HSE12s run on Pt7Cu (Fm-3m, no. 225), Ga_Cu center, substituted fraction x = 1/4 finished: D(E) averaged from about 0.4 eV below to about 0.4 eV above E_F = 0.823 states/eV per atom
PET-MAD-S 1.6 (machine-learned potential) run on ordered Sn0.5Si2Ge1.5C (Imm2, no. 44) finished: E_form = 0.3 eV atom⁻¹
DFT (PBEsol) run on CrTa2NbC4 (R3m, no. 160), Sn_Nb center, substituted fraction x = 1/4 finished: substitutional energy = 5.8 eV
HSE06 hybrid DFT run on MnHgSe2 (R-3m, no. 166), (11-20)-oriented surface, 5.0 Å slab finished: D(E) averaged from about 0.2 eV below to about 0.2 eV above E_F = 0.194 states/eV per atom, electron spin polarization in an energy window around E_F = 91.43 %, maximum atom-resolved spin moment = 4.010 μB
HSE06 hybrid DFT run on Zr4NiCu (P4/mcc, no. 124) finished: D(E) averaged from about 0.4 eV below to about 0.4 eV above E_F = 0.858 states/eV per atom
PET-OMat-S (machine-learned potential) run on monoclinic CaC2-III, N_C center (5-fold site), substituted fraction x = 1/16 finished: substitutional energy = -1.6 eV
r2SCAN meta-GGA run on Ag2GaAl6 (C2/m, no. 12) finished: shortest nearest-neighbor distance = 2.807 Å
HSE06 hybrid DFT run on Cu2AlBS4 (I-4) finished: computed minimum vertical band gap = 3.022 eV
DFT (PBEsol) run on HfSnS2Te2 (Imma) finished: D(E) averaged from about 0.4 eV below to about 0.4 eV above E_F = 0.305 states/eV per atom
HSE06 hybrid DFT run on WPd4Au (Pmmm) finished: computed energy band gap = 0.0 eV
HSE06 hybrid DFT run on ScTiNi4Ga2 (P-6m2), neutral Sc vacancy, 32-atom cell finished: D(E) averaged from about 0.4 eV below to about 0.4 eV above E_F = 0.471 states/eV per atom
r2SCAN meta-GGA run on AcAt3, film, in (0001) orientation,, t ≈ 12 Å, outermost At atoms replaced with Br finished: computed energy band gap = 2.7 eV
r2SCAN+D3(BJ) run on In5N2PAs2 (Imm2, no. 44), neutral v_N center, 30-atom cell, chemical potentials of the pure elements finished: formation energy E_f = 1.3 eV
r2SCAN meta-GGA run on TaNbMoAl9 (Fmm2, no. 42), neutral H_i center, 36 atoms per supercell finished: largest displacement magnitude among host-lattice atoms = 0.161 Å
DFT (PBEsol) run on CdGaAsS (R3m), (11-20) surface, 16.2 Å film finished: computed energy band gap = 1.1 eV
SCAN+rVV10 run on Ra2Sn (Fm-3m, no. 225) finished: volume per atom = 52 Å3/atom